First-principles data

compound & case & functional & remark & result \\
\hline
amorphous SiO2 with 4.1×10¹⁴ OH/cm² & reaction O-H* + MoCl5 → O-MoCl4* + HCl at a full inhibitor layer of (dimethylamino)dimethyl(3,3,3-trifluoropropyl)silane (bound by SiMe2(C2H4CF3)(NMe2) + H* → SiC5H10F3* + C2H7N; 2.1 per nm²), 1.45 nm² of surface per supercell & r2SCAN+rVV10 & not checked against measurements; an unconfirmed saddle; one patch of a glass that a learned potential made; the slab has a lower form & ETS relative to the separated reactants 0.48 eV; barrier height measured from the adsorbed state 1.11 eV; shift of the transition-state energy by the inhibitor, inhibited less uninhibited surface, each at its best site 0.89 eV \\
amorphous HfO2 with 6.7 OH per nm² & reaction O-H* + InMe3 → O-InMe2* + CH4 (InMe3 = trimethylindium) at a full inhibitor layer of butanethiol (bound by BuSH + OH* → C4H9S* + H2O; 3.3 per nm²), 1.19 nm² cell & r2SCAN+rVV10 & not checked against measurements; one patch of a glass that a learned potential made & ETS relative to the separated reactants -0.30 eV; barrier height measured from the adsorbed state 0.66 eV; shift of the transition-state energy by the inhibitor, inhibited less uninhibited surface, each at its best site 0.53 eV; reaction energy from the separated reactants to the adsorbed products -2.22 eV; reaction energy between isolated reactants and isolated products -2.08 eV \\
amorphous Al2O3 with no terminating surface groups & reaction HfCl4 → HfCl3* + Cl* at a full inhibitor layer of aniline (bound by aniline → C6H6N* + H*; 2.7 per nm²), less one molecule per cell,, 1.11 nm² of surface per supercell & ωB97M-V//r2SCAN+rVV10 & not checked against measurements; one patch of a glass that a learned potential made & ETS relative to the separated reactants -1.05 eV; barrier height measured from the adsorbed state 0.99 eV; shift of the transition-state energy by the inhibitor, inhibited less uninhibited surface, each at its best site 1.66 eV; reaction energy from the separated reactants to the adsorbed products -2.06 eV \\
pristine W(110) & reaction SiH3(NiPr2) → SiH2(NiPr2)* + H* (SiH3(NiPr2) = (diisopropylamino)silane) at a full inhibitor layer of butanethiol (bound by BuSH → C4H9S* + ½ H2; 6.1 per nm²), 1.48 nm² of surface per supercell & rev-vdW-DF2//r2SCAN+rVV10 & not checked against measurements; from a constrained structure, not a true saddle & ETS relative to the separated reactants 5.62 eV; barrier height measured from the adsorbed state 5.97 eV \\
pristine Ru(0001) & reaction Ru(EtCp)2 → C14H17Ru* + H* (by C-H scission; Ru(EtCp)2 = bis(ethylcyclopentadienyl)ruthenium) at a full inhibitor layer of pinacolborane (bound by HBpin → BC6H12O2* + ½ H2; 2.5 per nm²), less one molecule per cell,, 1.57 nm² of surface per supercell & r2SCAN+rVV10 & not checked against measurements; an unconfirmed saddle & ETS relative to the separated reactants -0.48 eV; barrier height measured from the adsorbed state 0.10 eV; shift of the transition-state energy by the inhibitor, inhibited less uninhibited surface, each at its best site 1.81 eV \\
pristine Mo(110) & reaction MoCl5 → MoCl4* + Cl* at a full inhibitor layer of (dimethylamino)dimethyl(3,3,3-trifluoropropyl)silane (bound by SiMe2(C2H4CF3)(NMe2) → SiC7H15NF3* + ½ H2; 2.0 per nm²), 1.54 nm² of surface per supercell & optB88-vdW//r2SCAN+rVV10 & not checked against measurements; the top may be a constrained point on the way into the layer & ETS relative to the separated reactants -0.98 eV \\
bare TiN(100) surface & reaction Mo(CO)6 → Mo(CO)5* + CO* at a full inhibitor layer of iodoethane (bound by EtI → C2H5* + I*; 1.7 per nm²), less one molecule per cell,, 1.78 nm² of surface per supercell & rev-vdW-DF2//r2SCAN+rVV10 & not checked against measurements; from a constrained structure, not a true saddle; its electronic state is in doubt & ETS relative to the separated reactants -0.46 eV; barrier height measured from the adsorbed state 0.51 eV; shift of the transition-state energy by the inhibitor, inhibited less uninhibited surface, each at its best site 0.11 eV \\
pristine Cu(111) & reaction [C4H9S]* + AlHMe2 → Me* + [C4H9S]AlHMe (AlHMe2 = hydridodimethylaluminium) at a full inhibitor layer of butanethiol (bound by BuSH → C4H9S* + ½ H2; 6.1 per nm²), 1.48 nm² of surface per supercell & r2SCAN+rVV10 & not checked against measurements; from a constrained structure, not a true saddle; the top may be a constrained point on the way into the layer & ETS relative to the separated reactants 1.49 eV; barrier height measured from the adsorbed state 1.81 eV \\
wz-CoO(0001) with 5.7 bridging OH nm⁻², as a model of the native oxide on cobalt & reaction C4H9S* + H2 → BuSH + H* at a full inhibitor layer of butanethiol (bound by BuSH + OH* → C4H9S* + H2O; 5.7 per nm²), 1.40 nm² of surface per supercell & rev-vdW-DF2//r2SCAN+rVV10 & r2SCAN+rVV10 missed its lab check on layers' densities and losses; a higher saddle may lie on the way; an unconfirmed saddle; the reference surface relaxed to a lower form; the surface rearranged as it relaxed; this method nearly closes the oxide's gap & ETS relative to the separated reactants 1.00 eV \\
OH-terminated a-WO3 (4.1 OH/nm²) as a model for tungsten native oxide & reaction [C4H9O3P]H* + MoO2Cl2 → [C4H9O3P]MoO2Cl* + HCl at a full inhibitor layer of butylphosphonic acid (bound by BuPO3H2 + OH* → PC4H10O3* + H2O; 1.4 per nm²), less one molecule per cell,, 1.46 nm² of surface per supercell & HSE06-D3(BJ)//r2SCAN+rVV10 & not checked against measurements; a lower path may exist; from a constrained structure, not a true saddle; one patch of a glass that a learned potential made; the products lie above the transition state & ETS relative to the separated reactants -0.23 eV \\
hydroxyl-covered wurtzite ZnO(0001) (bridging OH coverage 5.6 nm⁻²) & reaction O-[C3H9Si]* + MoCl5 → O-MoCl4* + [C3H9Si]Cl at a full inhibitor layer of (dimethylamino)trimethylsilane (bound by SiMe3(NMe2) + H* → SiC3H9* + C2H7N; 2.8 per nm²), 1.44 nm² of surface per supercell & HSE06-D3(BJ)//r2SCAN+rVV10 & not checked against measurements; a surface atom is drawn up, over an unknown barrier; its electronic state is in doubt; may be too low, as electrons probably enter the slab's coarsely sampled conduction band; other bonds change too; the polar slab has an unscreened field; the top may be a constrained point on the way into the layer & ETS relative to the separated reactants 1.30 eV \\
pristine Pt(111) & reaction [C4H10O3P]* + Ru(tmm)(CO)3 → [C4H10O3P]Ru(tmm)(CO)2* + CO (Ru(tmm)(CO)3 = tricarbonyl(trimethylenemethane)ruthenium) at a full inhibitor layer of butylphosphonic acid (bound by BuPO3H2 → PC4H10O3* + ½ H2; 4.8 per nm²), 1.67 nm² of surface per supercell & optB88-vdW//r2SCAN+rVV10 & not checked against measurements; an unconfirmed saddle & ETS relative to the separated reactants 1.12 eV; barrier height measured from the adsorbed state 1.58 eV \\